| crystal | space group | theory | result |
|---|---|---|---|
| orthorhombic Ca3LaPt2 | Pmc2_1, no. 26 | r2SCAN | Drude plasma energy ħΩ_p 2.01 eV; rms Fermi velocity ⟨v_F²⟩^(1/2) 2.40 ×10⁵ m/s; bulk resistivity × electron mean free path 31.5 ×10⁻¹⁶ Ω m²; lowest free-carrier plasma energy 1.78 eV; Drude plasma energy (maximum over directions) 2.12 eV; product of resistivity and electron mean free path along the most favourable axis 27.3 ×10⁻¹⁶ Ω m² |
| V8Al4C3N | P-3m1 | r2SCAN | Drude plasma energy ħΩ_p 3.86 eV; rms Fermi velocity ⟨v_F²⟩^(1/2) 3.37 ×10⁵ m/s; bulk resistivity × electron mean free path 12.7 ×10⁻¹⁶ Ω m²; lowest free-carrier plasma energy 1.58 eV; Drude plasma energy (maximum over directions) 4.59 eV; product of resistivity and electron mean free path along the most favourable axis 9.24 ×10⁻¹⁶ Ω m² |
| orthorhombic Ta2V3B6 | Cmmm, no. 65 | r2SCAN | Drude plasma energy ħΩ_p 4.15 eV; rms Fermi velocity ⟨v_F²⟩^(1/2) 4.37 ×10⁵ m/s; bulk resistivity × electron mean free path 13.3 ×10⁻¹⁶ Ω m²; lowest free-carrier plasma energy 3.71 eV; Drude plasma energy (maximum over directions) 4.35 eV; product of resistivity and electron mean free path along the most favourable axis 11.3 ×10⁻¹⁶ Ω m² |
| Ca2Rh5Ga2Sn | P4/mbm | r2SCAN | Drude plasma energy ħΩ_p 2.70 eV; rms Fermi velocity ⟨v_F²⟩^(1/2) 4.03 ×10⁵ m/s; bulk resistivity × electron mean free path 30.5 ×10⁻¹⁶ Ω m²; lowest free-carrier plasma energy 2.41 eV; Drude plasma energy (maximum over directions) 3.21 eV; product of resistivity and electron mean free path along the most favourable axis 21.6 ×10⁻¹⁶ Ω m² |
| ScZr2 | C2/m | r2SCAN | Drude plasma energy ħΩ_p 2.69 eV; rms Fermi velocity ⟨v_F²⟩^(1/2) 2.56 ×10⁵ m/s; bulk resistivity × electron mean free path 19.8 ×10⁻¹⁶ Ω m²; lowest free-carrier plasma energy 2.26 eV; Drude plasma energy (maximum over directions) 3.07 eV; product of resistivity and electron mean free path along the most favourable axis 15.1 ×10⁻¹⁶ Ω m² |
| monoclinic Ti4Cu3Ga2 | C2/m, no. 12 | r2SCAN | Drude plasma energy ħΩ_p 2.44 eV; rms Fermi velocity ⟨v_F²⟩^(1/2) 2.84 ×10⁵ m/s; bulk resistivity × electron mean free path 25.2 ×10⁻¹⁶ Ω m²; lowest free-carrier plasma energy 1.80 eV; Drude plasma energy (maximum over directions) 3.07 eV; product of resistivity and electron mean free path along the most favourable axis 15.5 ×10⁻¹⁶ Ω m² |
| tetragonal YPt5Al | P4/mmm, no. 123 | r2SCAN | Drude plasma energy ħΩ_p 4.70 eV; rms Fermi velocity ⟨v_F²⟩^(1/2) 5.12 ×10⁵ m/s; bulk resistivity × electron mean free path 13.1 ×10⁻¹⁶ Ω m²; lowest free-carrier plasma energy 3.72 eV; Drude plasma energy (maximum over directions) 5.13 eV; product of resistivity and electron mean free path along the most favourable axis 12.0 ×10⁻¹⁶ Ω m² |
| monoclinic La6Ru2Zn | C2/m, no. 12 | r2SCAN | Drude plasma energy ħΩ_p 2.87 eV; rms Fermi velocity ⟨v_F²⟩^(1/2) 3.24 ×10⁵ m/s; bulk resistivity × electron mean free path 20.3 ×10⁻¹⁶ Ω m²; lowest free-carrier plasma energy 2.70 eV; Drude plasma energy (maximum over directions) 2.99 eV; product of resistivity and electron mean free path along the most favourable axis 18.5 ×10⁻¹⁶ Ω m² |
| cubic Mn3Sn | Fm-3m, no. 225 | r2SCAN | Drude plasma energy ħΩ_p 3.24 eV; rms Fermi velocity ⟨v_F²⟩^(1/2) 2.80 ×10⁵ m/s; bulk resistivity × electron mean free path 17.7 ×10⁻¹⁶ Ω m²; charge-current spin polarization Pj 53 % |
| triclinic Mo2Rh9Ir | P-1, no. 2 | r2SCAN | Drude plasma energy ħΩ_p 4.37 eV; rms Fermi velocity ⟨v_F²⟩^(1/2) 3.30 ×10⁵ m/s; bulk resistivity × electron mean free path 9.38 ×10⁻¹⁶ Ω m²; lowest free-carrier plasma energy 3.88 eV; Drude plasma energy (maximum over directions) 4.98 eV; product of resistivity and electron mean free path along the most favourable axis 7.37 ×10⁻¹⁶ Ω m² |
| tetragonal PdPtCuAu | P4mm, no. 99 | r2SCAN | Drude plasma energy ħΩ_p 6.04 eV; rms Fermi velocity ⟨v_F²⟩^(1/2) 6.15 ×10⁵ m/s; bulk resistivity × electron mean free path 8.85 ×10⁻¹⁶ Ω m²; lowest free-carrier plasma energy 5.23 eV; Drude plasma energy (maximum over directions) 6.40 eV; product of resistivity and electron mean free path along the most favourable axis 7.64 ×10⁻¹⁶ Ω m² |
| tetragonal Ta4NbRu3 | P4/mmm, no. 123 | r2SCAN | Drude plasma energy ħΩ_p 4.03 eV; rms Fermi velocity ⟨v_F²⟩^(1/2) 4.34 ×10⁵ m/s; bulk resistivity × electron mean free path 14.5 ×10⁻¹⁶ Ω m²; lowest free-carrier plasma energy 3.99 eV; Drude plasma energy (maximum over directions) 4.05 eV; product of resistivity and electron mean free path along the most favourable axis 14.5 ×10⁻¹⁶ Ω m² |
| Ca2Ag4InGa3 | P-4m2 | r2SCAN | Drude plasma energy ħΩ_p 6.09 eV; rms Fermi velocity ⟨v_F²⟩^(1/2) 7.98 ×10⁵ m/s; bulk resistivity × electron mean free path 10.9 ×10⁻¹⁶ Ω m²; lowest free-carrier plasma energy 5.42 eV; Drude plasma energy (maximum over directions) 6.40 eV; product of resistivity and electron mean free path along the most favourable axis 9.84 ×10⁻¹⁶ Ω m² |
| CrNi6Ga | P4/mmm | r2SCAN | Drude plasma energy ħΩ_p 3.28 eV; rms Fermi velocity ⟨v_F²⟩^(1/2) 2.24 ×10⁵ m/s; bulk resistivity × electron mean free path 12.9 ×10⁻¹⁶ Ω m²; lowest free-carrier plasma energy 2.92 eV; Drude plasma energy (maximum over directions) 3.45 eV; product of resistivity and electron mean free path along the most favourable axis 11.6 ×10⁻¹⁶ Ω m² |
| hexagonal V4MoS8 | P6_3/mmc, no. 194 | r2SCAN | Drude plasma energy ħΩ_p 0.73 eV; rms Fermi velocity ⟨v_F²⟩^(1/2) 2.50 ×10⁵ m/s; bulk resistivity × electron mean free path 247 ×10⁻¹⁶ Ω m²; lowest free-carrier plasma energy 0.63 eV; Drude plasma energy (maximum over directions) 0.91 eV; product of resistivity and electron mean free path along the most favourable axis 179 ×10⁻¹⁶ Ω m² |
| tetragonal BaNi2Ge2 | I4/mmm, no. 139 | r2SCAN | Drude plasma energy ħΩ_p 4.56 eV; rms Fermi velocity ⟨v_F²⟩^(1/2) 5.62 ×10⁵ m/s; bulk resistivity × electron mean free path 13.8 ×10⁻¹⁶ Ω m²; lowest free-carrier plasma energy 3.24 eV; Drude plasma energy (maximum over directions) 5.10 eV; product of resistivity and electron mean free path along the most favourable axis 10.9 ×10⁻¹⁶ Ω m² |
| orthorhombic LaYGa2 | Amm2, no. 38 | r2SCAN | Drude plasma energy ħΩ_p 2.28 eV; rms Fermi velocity ⟨v_F²⟩^(1/2) 2.92 ×10⁵ m/s; bulk resistivity × electron mean free path 29.3 ×10⁻¹⁶ Ω m²; lowest free-carrier plasma energy 2.10 eV; Drude plasma energy (maximum over directions) 2.43 eV; product of resistivity and electron mean free path along the most favourable axis 28.2 ×10⁻¹⁶ Ω m² |
| ScHfCu2Sn2 | P3m1 | r2SCAN | Drude plasma energy ħΩ_p 2.94 eV; rms Fermi velocity ⟨v_F²⟩^(1/2) 4.06 ×10⁵ m/s; bulk resistivity × electron mean free path 23.4 ×10⁻¹⁶ Ω m²; lowest free-carrier plasma energy 2.78 eV; Drude plasma energy (maximum over directions) 3.02 eV; product of resistivity and electron mean free path along the most favourable axis 22.4 ×10⁻¹⁶ Ω m² |
| LaScCu2 | R-3m | r2SCAN | Drude plasma energy ħΩ_p 2.56 eV; rms Fermi velocity ⟨v_F²⟩^(1/2) 3.05 ×10⁵ m/s; bulk resistivity × electron mean free path 24.9 ×10⁻¹⁶ Ω m²; lowest free-carrier plasma energy 2.54 eV; Drude plasma energy (maximum over directions) 2.59 eV; product of resistivity and electron mean free path along the most favourable axis 22.2 ×10⁻¹⁶ Ω m² |
| BaMgZnGa | R3m | r2SCAN | Drude plasma energy ħΩ_p 3.47 eV; rms Fermi velocity ⟨v_F²⟩^(1/2) 4.43 ×10⁵ m/s; bulk resistivity × electron mean free path 20.2 ×10⁻¹⁶ Ω m²; lowest free-carrier plasma energy 2.54 eV; Drude plasma energy (maximum over directions) 3.85 eV; product of resistivity and electron mean free path along the most favourable axis 16.6 ×10⁻¹⁶ Ω m² |
| Sc4BBr2Cl3 | C2/m | r2SCAN | Drude plasma energy ħΩ_p 2.08 eV; rms Fermi velocity ⟨v_F²⟩^(1/2) 3.00 ×10⁵ m/s; bulk resistivity × electron mean free path 36.8 ×10⁻¹⁶ Ω m²; lowest free-carrier plasma energy 0.63 eV; Drude plasma energy (maximum over directions) 3.40 eV; product of resistivity and electron mean free path along the most favourable axis 13.9 ×10⁻¹⁶ Ω m² |
| tetragonal Mo3NiRh4 | I4/mmm, no. 139 | r2SCAN | Drude plasma energy ħΩ_p 4.43 eV; rms Fermi velocity ⟨v_F²⟩^(1/2) 3.86 ×10⁵ m/s; bulk resistivity × electron mean free path 11.0 ×10⁻¹⁶ Ω m²; lowest free-carrier plasma energy 3.03 eV; Drude plasma energy (maximum over directions) 4.99 eV; product of resistivity and electron mean free path along the most favourable axis 8.87 ×10⁻¹⁶ Ω m² |
| cubic MgAu2Al | Fm-3m, no. 225 | r2SCAN | Drude plasma energy ħΩ_p 8.70 eV; rms Fermi velocity ⟨v_F²⟩^(1/2) 13.9 ×10⁵ m/s; bulk resistivity × electron mean free path 9.10 ×10⁻¹⁶ Ω m² |
| rhombohedral Y8PtP3Te4 | R-3m, no. 166 | r2SCAN+rVV10 | Drude plasma energy ħΩ_p 1.94 eV; rms Fermi velocity ⟨v_F²⟩^(1/2) 2.82 ×10⁵ m/s; bulk resistivity × electron mean free path 40.6 ×10⁻¹⁶ Ω m²; lowest free-carrier plasma energy 1.93 eV; Drude plasma energy (maximum over directions) 1.97 eV; product of resistivity and electron mean free path along the most favourable axis 38.9 ×10⁻¹⁶ Ω m² |
| orthorhombic Y5Si2Sb2 | Cmce, no. 64 | r2SCAN+rVV10 | Drude plasma energy ħΩ_p 1.96 eV; rms Fermi velocity ⟨v_F²⟩^(1/2) 2.32 ×10⁵ m/s; bulk resistivity × electron mean free path 32.8 ×10⁻¹⁶ Ω m²; lowest free-carrier plasma energy 1.50 eV; Drude plasma energy (maximum over directions) 2.19 eV; product of resistivity and electron mean free path along the most favourable axis 28.5 ×10⁻¹⁶ Ω m² |
| tetragonal TiV2Pt | P4_2/mmc, no. 131 | r2SCAN | Drude plasma energy ħΩ_p 3.04 eV; rms Fermi velocity ⟨v_F²⟩^(1/2) 2.67 ×10⁵ m/s; bulk resistivity × electron mean free path 15.2 ×10⁻¹⁶ Ω m²; lowest free-carrier plasma energy 2.60 eV; Drude plasma energy (maximum over directions) 3.77 eV; product of resistivity and electron mean free path along the most favourable axis 9.95 ×10⁻¹⁶ Ω m² |
| LiPt2CdGa2 | P-3m1 | r2SCAN | Drude plasma energy ħΩ_p 7.35 eV; rms Fermi velocity ⟨v_F²⟩^(1/2) 10.8 ×10⁵ m/s; bulk resistivity × electron mean free path 10.1 ×10⁻¹⁶ Ω m²; lowest free-carrier plasma energy 6.48 eV; Drude plasma energy (maximum over directions) 7.75 eV; product of resistivity and electron mean free path along the most favourable axis 9.24 ×10⁻¹⁶ Ω m² |
| orthorhombic Y4AgInO | Cmcm, no. 63 | r2SCAN | Drude plasma energy ħΩ_p 1.00 eV; rms Fermi velocity ⟨v_F²⟩^(1/2) 2.40 ×10⁵ m/s; bulk resistivity × electron mean free path 133 ×10⁻¹⁶ Ω m²; lowest free-carrier plasma energy 0.92 eV; Drude plasma energy (maximum over directions) 1.13 eV; product of resistivity and electron mean free path along the most favourable axis 102 ×10⁻¹⁶ Ω m² |
| Rh2Cu2Zn3 | R-3m | r2SCAN | Drude plasma energy ħΩ_p 5.14 eV; rms Fermi velocity ⟨v_F²⟩^(1/2) 5.59 ×10⁵ m/s; bulk resistivity × electron mean free path 11.3 ×10⁻¹⁶ Ω m²; lowest free-carrier plasma energy 4.29 eV; Drude plasma energy (maximum over directions) 5.51 eV; product of resistivity and electron mean free path along the most favourable axis 10.6 ×10⁻¹⁶ Ω m² |
| monoclinic Mo2Pt | C2/m, no. 12 | r2SCAN | Drude plasma energy ħΩ_p 4.54 eV; rms Fermi velocity ⟨v_F²⟩^(1/2) 4.43 ×10⁵ m/s; bulk resistivity × electron mean free path 11.7 ×10⁻¹⁶ Ω m²; lowest free-carrier plasma energy 3.64 eV; Drude plasma energy (maximum over directions) 5.73 eV; product of resistivity and electron mean free path along the most favourable axis 8.10 ×10⁻¹⁶ Ω m² |
| hexagonal CaPd3Ga2 | P6/mmm, no. 191 | r2SCAN | Drude plasma energy ħΩ_p 5.10 eV; rms Fermi velocity ⟨v_F²⟩^(1/2) 9.34 ×10⁵ m/s; bulk resistivity × electron mean free path 19.9 ×10⁻¹⁶ Ω m²; lowest free-carrier plasma energy 2.49 eV; Drude plasma energy (maximum over directions) 8.10 eV; product of resistivity and electron mean free path along the most favourable axis 8.52 ×10⁻¹⁶ Ω m² |
| VMnPd3 | C2/c | r2SCAN | Drude plasma energy ħΩ_p 2.36 eV; rms Fermi velocity ⟨v_F²⟩^(1/2) 2.38 ×10⁵ m/s; bulk resistivity × electron mean free path 23.7 ×10⁻¹⁶ Ω m²; lowest free-carrier plasma energy 2.09 eV; Drude plasma energy (maximum over directions) 2.75 eV; product of resistivity and electron mean free path along the most favourable axis 19.8 ×10⁻¹⁶ Ω m² |